## Be2Zn3SSe4 (space group R3m), at 4 GPa
r2SCAN0 results
calculated band gap Eg: 4.13 eV

## Tl₂AsF₅ (space group I4mm, #107)
GW (G₀W₀@LDA) results
calculated band gap Eg: 5.78 eV